{"compound": "reaction Rh(cod)(Cp)* + O* → Rh(cyclo[CCH2CH2CHCHCH2CH2CH])(Cp)* + OH* on Rh(211)", "system": "cod: 1,5-cyclooctadiene", "method": "r2SCAN+rVV10//rev-vdW-DF2", "remark": "the same calculation in rev-vdW-DF2 missed its lab check; the slab's lower magnetic state isn't used", "E_act vs. separately adsorbed reactants [eV]": 0.66}
{"compound": "hydroxylated m-HfO2(-111) (2.3 terminal OH nm⁻², 2.3 bridging OH nm⁻²)", "system": "reaction O-H* + Hf(MeCp)2Me(OMe) → O-Hf(MeCp)Me(OMe)* + MeCpH (first ligand exchange), 1.31 nm² surface cell", "method": "transition-state theory on HSE06-D3(BJ)//r2SCAN+rVV10", "remark": "r2SCAN+rVV10 missed its lab check on barriers; a higher saddle may lie on the way; crowded by its periodic images", "log10 of the rate constant in s⁻¹ from the adsorbed state at 100 °C": -3.9, "log10 of the rate constant in s⁻¹ from the adsorbed state at 200 °C": -0.4, "log10 of the rate constant in s⁻¹ from the adsorbed state at 300 °C": 1.9, "log10 of the rate constant in s⁻¹ from the adsorbed state at 400 °C": 3.5}
{"compound": "Si(110)-H surface", "system": "reaction Cl(g) + H* → HCl(g) (abstraction by a radical) at a surface Si atom, 1.25 nm² surface cell", "method": "r2SCAN+rVV10", "remark": "not checked against measurements", "reaction energy from separated reactants to separated products [eV]": -1.12, "reaction energy from separated reactants to adsorbed products, before desorption [eV]": -1.33, "energy cost of desorbing the gaseous product from the surface [eV]": 0.22}
{"compound": "Cu(111) (clean surface)", "system": "reaction SiH4 → SiH3* + H*, 0.88 nm² supercell", "method": "RPBE//r2SCAN+rVV10", "remark": "not checked against measurements", "reaction energy from the separated reactants to the adsorbed products [eV]": -0.06}